First-principles data

Be2HfF8 (I-4, No. 82), temperature: 300
functional: Boltzmann equation in PET-MAD, on a structure that the potential relaxed and DFT didn't
wave-like tunneling fraction of κL at 300 K from the Boltzmann transport equation with a machine learning potential: 4 %
four-phonon scattering fraction for heat-carrying phonons at 300 K (BTE, MLIP): 5 %
phonon MFP at 50% of cumulative κL at 300 K from the Boltzmann transport equation with an MLIP: 57.7 nm

Li3Cu3N2 (R32, No. 155), temperature: 300
functional: Boltzmann equation in PET-MAD, on a structure that the potential relaxed and DFT didn't
wave-like tunneling fraction of κL at 300 K from the Boltzmann transport equation with a machine learning potential: 7 %
four-phonon scattering fraction for heat-carrying phonons at 300 K (BTE, MLIP): 9 %
phonon MFP at 50% of cumulative κL at 300 K from the Boltzmann transport equation with an MLIP: 11.6 nm

ordered K0.5Na0.5BeP (P-3m1, No. 164), temperature: 300
functional: Boltzmann equation in PET-MAD, on a structure that the potential relaxed and DFT didn't
wave-like tunneling fraction of κL at 300 K from the Boltzmann transport equation with a machine learning potential: 0.0 %
four-phonon scattering fraction for heat-carrying phonons at 300 K (BTE, MLIP): 16 %
phonon MFP at 50% of cumulative κL at 300 K from the Boltzmann transport equation with an MLIP: 21.4 nm

K2Na3TlO4 (Pmc21), temperature: 300
functional: Boltzmann equation in PET-MAD, on a structure that the potential relaxed and DFT didn't
wave-like tunneling fraction of κL at 300 K from the Boltzmann transport equation with a machine learning potential: 40 %
four-phonon scattering fraction for heat-carrying phonons at 300 K (BTE, MLIP): 13 %
phonon MFP at 50% of cumulative κL at 300 K from the Boltzmann transport equation with an MLIP: 11.3 nm

wolframite-type ScTaO4, temperature: 300
functional: Boltzmann equation in PET-MAD, on a structure that the potential relaxed and DFT didn't
wave-like tunneling fraction of κL at 300 K from the Boltzmann transport equation with a machine learning potential: 5 %
four-phonon scattering fraction for heat-carrying phonons at 300 K (BTE, MLIP): 4 %
phonon MFP at 50% of cumulative κL at 300 K from the Boltzmann transport equation with an MLIP: 31.8 nm

KLaF4 (P21/m), temperature: 300
functional: Boltzmann equation in PET-MAD, on a structure that the potential relaxed and DFT didn't
wave-like tunneling fraction of κL at 300 K from the Boltzmann transport equation with a machine learning potential: 17 %
four-phonon scattering fraction for heat-carrying phonons at 300 K (BTE, MLIP): 9 %
phonon MFP at 50% of cumulative κL at 300 K from the Boltzmann transport equation with an MLIP: 8.2 nm

TlCuSnSe3 (C2/m, No. 12), temperature: 300
functional: Boltzmann equation in PET-MAD, on a structure that the potential relaxed and DFT didn't
wave-like tunneling fraction of κL at 300 K from the Boltzmann transport equation with a machine learning potential: 23 %
four-phonon scattering fraction for heat-carrying phonons at 300 K (BTE, MLIP): 16 %
phonon MFP at 50% of cumulative κL at 300 K from the Boltzmann transport equation with an MLIP: 4.1 nm

LiScO2 (I41/amd, No. 141), temperature: 300
functional: Boltzmann equation in PET-MAD, on a structure that the potential relaxed and DFT didn't
wave-like tunneling fraction of κL at 300 K from the Boltzmann transport equation with a machine learning potential: 11 %
four-phonon scattering fraction for heat-carrying phonons at 300 K (BTE, MLIP): 27 %
phonon MFP at 50% of cumulative κL at 300 K from the Boltzmann transport equation with an MLIP: 27.0 nm